Calculated properties

According to DFT-PBE, Mo$_{2}$CoNiSi$_{8}$ [P2/m] (at 8 GPa) has a N(E) within ~0.4 eV of E$_{F}$ of 0.316 states/eV per atom. At the RPBE level, HfNbV$_{2}$O$_{8}$ [C2/m] (+2.4% biaxial strain in the (100) plane) (remark: doubtful) shows a N(E) within ~0.4 eV of E$_{F}$ of 0.490 states/eV per atom and a degree of spin polarisation around E$_{F}$ of 99.58 %. At the DFT (LDA) level, Ca$_{3}$Cu$_{2}$O$_{4}$Cl$_{2}$ [I4/mmm] (-1.2% uniaxial strain along [001]) shows a N(E) within ~0.4 eV of E$_{F}$ of 0.143 states/eV per atom. At the DFT (LDA) level, AgCuAs2S2 [Pmn21] (+1% biaxial strain in the (001) plane, other dimensions held) shows a N(E) within ~0.4 eV of E$_{F}$ of 0.091 states/eV per atom. At the DFT-PBEsol level, MoFe2Al [I4/mmm] (+2.25% biaxial strain in the (001) plane, other dimensions held) shows a N(E) within ~0.4 eV of E$_{F}$ of 0.690 states/eV per atom, a maximum local spin moment of 1.198 μB, an E(ε) − E(0) of 17.31 meV atom⁻¹ and an average in-plane stress (σ$_{xx}$ + σ$_{yy}$)/2 (tensile > 0) of 9.907 GPa. At the DFT-PBE level, Mn$_{3}$Ni$_{6}$InGa$_{2}$ [P-3m1] (+1.2% biaxial strain in the (0001) plane) shows a N(E) within ~0.4 eV of E$_{F}$ of 0.692 states/eV per atom, a degree of spin polarisation around E$_{F}$ of -28.85 %, a maximum local spin moment of 3.393 μB, an E(ε) − E(0) of 3.275 meV atom⁻¹ and an average in-plane stress (σ$_{xx}$ + σ$_{yy}$)/2 (tensile > 0) of 3.433 GPa. According to WC, RuRhCo$_{2}$Al$_{4}$ [Pmm2] (+0.5% uniaxial strain along [001]) has a N(E) within ~0.4 eV of E$_{F}$ of 0.400 states/eV per atom. According to optB88-vdW, WMoTe4 [Pmn21] (+0.5% biaxial strain in the (001) plane) has a N(E) within ~0.4 eV of E$_{F}$ of 0.326 states/eV per atom. According to rSCAN, Be2NiZnAl2 [Pm] (at 12 GPa) has a N(E) within ~0.4 eV of E$_{F}$ of 0.286 states/eV per atom. According to DFT (LDA), WSnSi [Cm] has a N(E) within ~0.4 eV of E$_{F}$ of 0.248 states/eV per atom. According to TPSS, CuWSe$_{4}$ [P-1] has a N(E) within ~0.4 eV of E$_{F}$ of 0.478 states/eV per atom. According to r2SCAN+rVV10, TaMo$_{3}$S$_{8}$ [Imm2] has a N(E) within ~0.4 eV of E$_{F}$ of 0.248 states/eV per atom.